AcPtI, sheet by DFT-LDA → CBM depth below vacuum 4.1 eV
ordered Cd₀.₈Zn₀.₂S, (010) film, film thickness ~10 Å, {110}-oriented with respect to the parent cubic axes, O in place of the outermost S by HSE06 hybrid DFT → CBM depth below vacuum 4.0 eV
Pb5CdSe6 in C2/m, (010) surface, 12.8 Å film by DFT (PBEsol) → CBM depth below vacuum 3.8 eV
Ni1 O4 Ta1(110) surface in #109, 4.6 Å thin film by r2SCAN+rVV10 → CBM depth below vacuum 6.5 eV